First-principles data

r2SCAN predicts that PtPdRhNi [I-4m2, tetragonal] has a reflectance (450 nm) of 67 %, a reflectance (550 nm) of 73 %, a reflectance (633 nm) of 74 % and a reflectance (650 nm) of 74 %.
r2SCAN+rVV10 predicts that RbNaInCl3 [P21/m] has a mean Bader charge (Rb) of 0.86 e, a mean Bader charge (Na) of 0.88 e, a mean Bader charge (In) of 0.72 e and a mean Bader charge (Cl) of -0.82 e.
r2SCAN predicts that Zn2Ca4Ba [Cmmm, orthorhombic] has a mean Bader basin volume (Ba) of 35.9 Å³, a mean Bader basin volume (Ca) of 28.6 Å³ and a mean Bader basin volume (Zn) of 47.7 Å³.
r2SCAN gives Al2Pt2Ca [P4/nmm, tetragonal] a permittivity at 633 nm (ε1) of -14 and a permittivity at 633 nm (ε2) of 15.
r2SCAN+rVV10 shifted to the HSE06 gap gives BaHBr [P4/nmm, tetragonal] an onset of direct absorption at 1 per μm of 5.08 eV, a calculated onset above band gap of 0.98 eV, an onset of direct absorption at 10 per μm of 5.72 eV, a direct absorption at 589 nm of 0.00 per μm and an efficiency of an ideal solar cell 0.5 μm thick by direct absorption of 0.0 %.
r2SCAN+U shifted to the HSE06 gap predicts that CuFeCm2O6 [P21/c, monoclinic] has a refractive index at 589 nm (along b) of 3.44, a refractive index at 589 nm (at 9° from a) of 3.22 and a refractive index at 589 nm (nearly perpendicular to the ab plane) of 3.80.
r2SCAN+rVV10 gives Na3CsI4 [Cmmm, orthorhombic] a mean Bader charge (Cs) of 0.78 e, a mean Bader charge (Na) of 0.88 e and a mean Bader charge (I) of -0.85 e.
HSE06 gives Cs2KBi [P63/mmc] a calculated least direct gap of 0.62 eV, a calculated band gap with spin-orbit coupling of 0.13 eV and a calculated least direct gap with spin-orbit coupling of 0.13 eV.
r2SCAN predicts that HfCrLiSe4 [P2/m, monoclinic] has a mean Bader charge (Li) of 0.90 e, a mean Bader charge (Cr) of 1.26 e, a mean Bader charge (Hf) of 2.12 e and a mean Bader charge (Se) of -1.07 e.
r2SCAN predicts that Zr2V17 [R-3m] has a states at the Fermi level per eV per atom of its element (Zr 4d) of 0.57 and a states at the Fermi level per eV per atom of its element (V 3d) of 0.80.
r2SCAN+rVV10 gives Mg3Sb2 [P-3m1] a field gradient Vzz (Sb) of 3.16 ×10²¹ V/m², a field gradient's asymmetry (Sb) of 0.00, a quadrupole coupling size (Sb) of 41.5 MHz and a highest NQR line (Sb) of 12.4 MHz.
r2SCAN predicts that Pd2BaGeAs [I4/mmm, tetragonal] (remark: metallic, and in good metals electrons carry most of the heat) has a bulk over shear modulus of 2.29, a longitudinal sound speed of 4.07 km/s, a transverse sound speed of 2.14 km/s, a mean sound speed of 2.39 km/s, a Debye temperature of 257 K and a minimum lattice thermal conductivity of 0.61 W/(m K).
r2SCAN+rVV10 predicts that C26H37ClO6SSi [P1, triclinic] has an electron mass (along a) of 12 m_e.
r2SCAN gives the Mössbauer hyperfine parameters of 119Sn in SnNi5As [P4/mmm, tetragonal] an isomer shift against CaSnO3 or SnO2 (Sn) of 1.28 mm/s, a quadrupole splitting (Sn) of 0.20 mm/s, a field gradient Vzz (Sn) of -2.36 ×10²¹ V/m² and a field gradient's asymmetry (Sn) of 0.00.
r2SCAN+U gives Mg2CoWO6 [P21/c] a mean electron effective mass of 4.20 electron masses.
r2SCAN predicts that Ga3La [C2/m, monoclinic] has an electrons per atom (filled shells, Ga 4p) of 2.0 and a band centre from the Fermi level (filled shells, Ga 4p) of -3.34 eV.